r2SCAN+rVV10 run on initially bare 4H-SiC(11-20), after adsorbing 14.9 S per nm², 1.07 nm² cell (remark: a rebuilt layer, which a real surface needn't reach; from a provisional projection) finished: mean ICOHP of S–Si pairs for added S bonded to 1 C and 1 Si = -6.13 eV, avg. S–Si ICOBI, added S coordinated by 1 C and 1 Si atoms = 0.84, S–C ICOHP averaged over added S coordinated to 1 C and 1 Si = -8.71 eV, mean ICOBI(S–C) bond order, added S bonded to 1 C and 1 Si = 1.03
r2SCAN meta-GGA run on interstitial H near the SiO₂/Si₀.₇₅Ge₀.₂₅(110) interface, with Si₀.₇₅Ge₀.₂₅ strained to match Si, Si₀.₇₅Ge₀.₂₅ side of interface 1, 0.3 Å in, coordinated by 2 Si when charged +1 and by 1 Si when charged -1 (remark: one site in one model; the same calculation in HSE06 missed its lab check) finished: energy of the +1/-1 transition level relative to the valence-band edge of Si₀.₇₅Ge₀.₂₅ = 0.28 eV
PBE0-D3(BJ)//ωB97X-D3(BJ) run on gas-phase product complex Sb(N(CH₃)₂)2(CH₃O)·HN(CH₃)₂ from the protonolysis Sb(N(CH₃)₂)3 + CH₃OH, singlet state (remark: not checked against measurements) finished: enthalpy relative to the separated reactants at 298 K = -56.9 kJ mol⁻¹
r2SCAN on HSE06 geometries run on monoclinic ZrO₂, gallium substituting for zirconium, charge +2, spin 3/2, about C1 symmetry, nucleus: O with 3 Zr at 2.06 to 2.14 Å, 4.72 Å from the atom with the most spin (remark: a lower, rearranged state exists; in a test radical the isotropic part was over 25% off the all-electron value) finished: a_iso(¹⁷O) = -4.20 MHz, uniaxial hyperfine constant b of the oxygen-17 nucleus (A∥ = a + 2b) = -4.44 MHz
G0W0@ωB97X-D3(BJ)//ωB97X-D3(BJ) run on gaseous EtSH, name: ethanethiol (remark: not checked against measurements) finished: binding energy of occupied level 8 counted down from the HOMO, degenerate levels counted once = 20.2 eV, binding energy of occupied level 9 counted down from the HOMO, degenerate levels counted once = 22.5 eV, binding energy of occupied level 10 counted down from the HOMO, degenerate levels counted once = 25.4 eV
PBEsol on r2SCAN geometries run on potassium in place of an ruthenium atom in amorphous Ru₈₀P₂₀, mean value over the sites sampled (remark: not checked against measurements; a learned potential made the glass; only 1 site gave a value; sites were chosen for an easy hop of the host's atom) finished: binding energy of the solute–V_Ru pair at neighbouring sites (positive = bound) = 1.17 eV
BEEF-vdW on rescaled rev-vdW-DF2 geometries run on interstitial carbon in the subsurface region of stepped Rh(211), areal carbon concentration 1.4 nm⁻², lowest-energy configuration with the atom in the first 2.15 Å below the surface (remark: the same calculation in rev-vdW-DF2 missed its lab check on pure metals) finished: C absorption energy relative to CH₄(g) − 2 H₂(g) (negative if exothermic) = 1.71 eV, relative energy (on-surface carbon taken as zero) = 0.62 eV
rev-vdW-DF2 run on solid Er(bipy)(C6H9O2)3 (C6H9O2 has SMILES CCC(=O)C=C(C)[O-]), molecular crystal, space group P21/c, Z = 4 in the primitive cell (remark: this method missed its lab check on differences between like compounds; this functional's sublimation energies depend on the pseudopotentials) finished: static sublimation energy without vibrational contributions = 212.7 kJ mol⁻¹, approximate solid-to-gas enthalpy change at 298 K (static energy change − 2RT) = 207.7 kJ mol⁻¹, crystal dissociation energy into unrelaxed monomers = 229.7 kJ mol⁻¹, intramolecular energy change on going from the crystal conformation to the relaxed gas-phase conformation = -17.0 kJ mol⁻¹
rev-vdW-DF2 run on CH₃OH on the Ru(0001) surface at a trimethylenemethane precoverage of 2.9 nm⁻², 1.02 nm² cell, tmm: trimethylenemethane finished: C–H bond length in the adsorbate = 1.10 Å, C–O bond length in the adsorbate = 1.43 Å, O–H bond length in the adsorbate = 0.97 Å
PBEsol (partly with r2SCAN force constants) + T-matrix and Boltzmann transport run on m-HfO₂, arsenic substituting for oxygen, O_3c site, defect charge +1, As relaxed to an interstitial-like position next to the vacated site, n_def = 1×10²⁰ cm⁻³, without scattering by free carriers (remark: the same calculation in r2SCAN missed its lab check on dopants that give free carriers; the defect's scattering is probably a little low; the host's anharmonic force constants fit less well than usual) finished: average rate of phonon scattering by defects at 1.5 THz = 58 ns⁻¹, average rate of phonon scattering by defects at 2 THz = 89 ns⁻¹, average rate of phonon scattering by defects at 3 THz = 94 ns⁻¹, average rate of phonon scattering by defects at 4 THz = 92 ns⁻¹, average rate of phonon scattering by defects at 6 THz = 130 ns⁻¹, average rate of phonon scattering by defects at 8 THz = 130 ns⁻¹
PBEsol on HSE06 geometries run on wurtzite AlN [P63mc], Ir on Al's site, charge -1, spin 3/2, about C3v symmetry, nucleus: Ir with 4 N at 2.10 to 2.14 Å, part of the defect and with the most spin (remark: transition-metal guests' couplings missed their lab check; much of the isotropic part may be the PAW potential's error; the PAW potential made test molecules' isotropic parts too large; the orbital term is left out, and may be large; the isotropic part lacks core polarization) finished: isotropic hyperfine constant a_iso of iridium-193 = -28.3 MHz
HSE06 on r2SCAN geometries run on indium zinc oxide (amorphous, 5 In per 1 Zn), O atom (bonded to 4 In; 3.07 Å from the defect) at an O vacancy (charge +2; the missing O was bonded to 3 In; nearest metals In at 2.1 Å, In at 2.1 Å, In at 2.7 Å, Zn at 3.0 Å and In at 3.8 Å) (remark: such values missed their lab check; a learned potential made the glass) finished: ¹⁷O QCC (C_Q) = -2.58 MHz
r2SCAN meta-GGA run on indium gallium oxide (amorphous, 2 In per 1 Ga), Ga atom (bonded to 5 O; 2.98 Å from the defect) at interstitial H (charge -1; as H on metal; nearest metals Ga at 1.6 Å, In at 2.1 Å, Ga at 3.0 Å, Ga at 3.1 Å and Ga at 3.4 Å) (remark: not checked against measurements; a learned potential made the glass; usually not the lowest form at this charge; without the cell's charged background, about 0.2 eV higher per unit of positive charge; with the core hole its sign may differ) finished: initial-state Ga 1s binding energy relative to the average for gallium in the defect-free film = -0.32 eV, change in the atom's initial-state Ga 1s binding energy on introducing the defect = -0.14 eV
LAK on r2SCAN geometries run on amorphous In-Ga oxide (In:Ga = 1:5), Ga atom (bonded to 5 O; 2.70 Å from the defect) at interstitial H (charge +1; as a hydroxyl; nearest metals Ga at 2.3 Å, Ga at 2.5 Å, Ga at 2.5 Å, Ga at 2.7 Å and Ga at 3.2 Å) (remark: such values missed their lab check; a learned potential made the glass) finished: ⁷¹Ga quadrupole coupling constant (C_Q) = -14.3 MHz
HSE06 ΔSCF run on amorphous SiO2 on amorphous InGaZnO4, added F atom (bonded to 1 Si at 1.61 Å; 0.4 Å into the amorphous InGaZnO4 from the interface) at an O vacancy with added H and F (charge +2; 0.3 Å into the amorphous InGaZnO4 from the interface) in a stack (remark: atoms' shifts narrowly missed their lab check; one small model of the interface; includes a wider rearrangement of the stack) finished: F 1s peak position (binding energy, amorphous InGaZnO₄ VBM at zero, calibrated to one experimental peak) = 684.39 eV
r2SCAN on r2SCAN+rVV10 geometries run on clean Ge(100)-p(2×2) with buckled dimers, Ta atom (bonded to 5 Cl, and to Ge of the surface) of intact adsorbed TaCl5, surface concentration Γ = 0.78 nm⁻² (remark: less sure, as electrons probably drifted into a level that the hole pulls down) finished: Bader charge of Ta with the core hole (hole charge included) = 1.85 e, adsorbate Bader electron gain in the core-hole state (overstates charge transfer) = 0.76